According to r2SCAN+D3(BJ)-ATM, a Ge substitutional on Cu (site 1 of 2) in tetragonal Cu₃AsS₄ (1 out of 12) has a density of states within about 0.4 eV of the Fermi level of 0.268 states/eV per atom. According to HSE12s, Au substituting for Ge in Hf2Ge (I4/mcm) (1 in 8) has a density of states within about 0.4 eV of the Fermi level of 0.472 states/eV per atom. According to HSE06, a W substitutional on Ta (site 3 of 3) in Ta₅CN₄ (P6̄m2) (with 5% tungsten) has a density of states within about 0.4 eV of the Fermi level of 0.170 states/eV per atom. According to PBEsol, Hf₂TiRu (P4/mmm) has a density of states within about 0.4 eV of the Fermi level of 1.151 states/eV per atom. At the r2SCAN level, a neutral Si-on-C antisite defect (site 4 of 6) in ordered Ge₂.₅Si₁.₅C₃ (P1) (calculated in a cell of 28 atoms) shows a density of states within about 0.4 eV of the Fermi level of 0.093 states/eV per atom. At the PBEsol level, a neutral Y vacancy in CaY₂Cu₂Al₇ (C2/m) (calculated in a cell of 36 atoms) shows a density of states within about 0.4 eV of the Fermi level of 0.401 states/eV per atom. At the HISS level, a Zn substitutional on Mg in Mg₂PdBi (P4/mmm) (1 out of 16) shows a density of states within about 0.4 eV of the Fermi level of 0.290 states/eV per atom. According to r2SCAN, Ba₂CaAu (P4/mmm) has a density of states within about 0.4 eV of the Fermi level of 0.982 states/eV per atom. According to optB88-vdW, BaCu₂Sb₂ (P4/nmm) has a density of states within about 0.4 eV of the Fermi level of 0.317 states/eV per atom. According to PBEsol, a Ga substitutional on Hg in HgGeSe (P3m1) (with 16.7% gallium) has a density of states within about 0.4 eV of the Fermi level of 0.288 states/eV per atom. At the optPBE-vdW level, a neutral Hf vacancy (site 2 of 2) in Hf₂Zr₂NbS₁₀ (P3m1) (calculated in a cell of 45 atoms) (remark: doubtful: the cells may differ in a second way, such as a distortion that only some of them made, so their differences needn't come from the stated change) shows a density of states within about 0.4 eV of the Fermi level of 0.160 states/eV per atom. According to optB88-vdW, a Ti substitutional on Hf in HfMoFe₄ (F4̄3m) (1 out of 4) has a density of states within about 0.4 eV of the Fermi level of 1.502 states/eV per atom, a spin polarisation near the Fermi level of -0.10 %, a net spin moment of the cell of 22.42 μB and a largest spin moment on one atom of 1.635 μB. According to PBEsol, a neutral Ge-on-Ti antisite (site 1 of 2) in Ti3NbGe8 (C222) (24-atom cell) has a density of states within about 0.4 eV of the Fermi level of 0.380 states/eV per atom. At the r2SCAN level, Zn substituting for Pd (11-fold site) in NbPd5Al (P4/mmm) (1 in 20) shows a density of states within about 0.4 eV of the Fermi level of 0.666 states/eV per atom. At the HSE06 level, a neutral interstitial B atom in La₃Ag₃In (P1̄) (calculated in a cell of 28 atoms) shows a density of states within about 0.4 eV of the Fermi level of 0.752 states/eV per atom. At the r2SCAN level, Sb substituting for As (site 2 of 3) in Ca2TiNi3As4 (C222) (1 in 12) shows a density of states within about 0.4 eV of the Fermi level of 0.460 states/eV per atom. At the r2SCAN level, Nb₈ReN₉ (R3m) (well-separated dopants) shows a density of states within about 0.4 eV of the Fermi level of 0.287 states/eV per atom. According to HSE06, a neutral Pd vacancy in HfPtPd₂ (Cmcm) (calculated in a cell of 32 atoms) has a density of states within about 0.4 eV of the Fermi level of 0.235 states/eV per atom. According to r2SCAN+SOC, B substituting for N (next to 3 Hf and 3 Zr) in HfZrNbN2 (R3m) (12.5% B) has a density of states within about 0.4 eV of the Fermi level of 0.339 states/eV per atom. At the PBEsol level, a neutral Rh vacancy (site 2 of 2) in NbMnRh₆ (P4/mmm) (calculated in a cell of 32 atoms) shows a density of states within about 0.4 eV of the Fermi level of 0.985 states/eV per atom, a spin polarisation near the Fermi level of 18.42 %, a net spin moment of the cell of 12.15 μB and a largest spin moment on one atom of 3.316 μB. At the vdW-DF3-opt1 level, Hf2MnIr2PtAl2 (P-4m2) shows a density of states within about 0.4 eV of the Fermi level of 0.378 states/eV per atom. According to PBEsol, MgRhCo₂C (P4/mmm) has a density of states within about 0.4 eV of the Fermi level of 0.799 states/eV per atom, a spin polarisation near the Fermi level of -35.74 % and a largest spin moment on one atom of 0.510 μB. According to AM05, a neutral Cu-on-In antisite in Cu2InO4 (I41/a) (28-atom cell) has a density of states within about 0.4 eV of the Fermi level of 0.439 states/eV per atom. At the r2SCAN level, a Sc substitutional on Ti in Ti₂Mo₂Ru (I4/mmm) (1 out of 10) shows a density of states within about 0.4 eV of the Fermi level of 0.576 states/eV per atom. At the PBEsol level, a Sb substitutional on Pd (10-fold site) in Pd₃S (Cmcm) (with 4.17% antimony) shows a density of states within about 0.4 eV of the Fermi level of 0.540 states/eV per atom. According to PBEsol, a neutral Zr vacancy (site 1 of 2) in ordered Zr₀.₇₅Ti₀.₂₅N (I4/mmm) (calculated in a cell of 32 atoms) has a density of states within about 0.4 eV of the Fermi level of 0.332 states/eV per atom. At the r2SCAN+rVV10 level, a neutral Se vacancy in Ba₂TaS₂Se₂ (I4/mmm) (calculated in a cell of 35 atoms) shows a density of states within about 0.4 eV of the Fermi level of 0.406 states/eV per atom. At the HSE12s level, a N substitutional on Se (next to 1 Ga and 3 Ni) in Ni₅GaSe₈ (I4̄m2) (1 out of 16) shows a density of states within about 0.4 eV of the Fermi level of 0.323 states/eV per atom. At the r2SCAN level, Hf₂TiNbSi₈ (Pm) shows a density of states within about 0.4 eV of the Fermi level of 0.337 states/eV per atom. According to rMS-RPBEl, Fe₁₁Si (Cmmm) has a density of states within about 0.4 eV of the Fermi level of 0.790 states/eV per atom, a spin polarisation near the Fermi level of 9.51 % and a largest spin moment on one atom of 2.396 μB. According to HISS, Ti₅Mo (Cmmm) has a density of states within about 0.4 eV of the Fermi level of 0.685 states/eV per atom. According to BEEF-vdW, Sb substituting for Si (site 1 of 2) in NbMoSi2C4 (P3m1) (1 in 8) has a density of states within about 0.4 eV of the Fermi level of 0.488 states/eV per atom.